Compound, Space group, Case, Method, Net magnetic moment [μB per atom]
Ca2VO4(010), Pbam, film 9.2 angstroms in thickness, r2SCAN+D3(BJ)-ATM, 0.14
MnCo4, I4/m, -, optPBE-vdW, 1.84